Calculated properties

formula & space group & system & method & mean bond length d_O–Si from the defect O to its 2 nearest Si atoms (64-atom host supercell, 1×1×1 k-mesh) [Å] \\
\hline
diamond cubic Si & Fd-3m & O–Te complex (O_i–Te_Si), defect charge +2, near-Cs geometry, strictly C1 & PBEsol at r2SCAN's lattice & 1.634 \\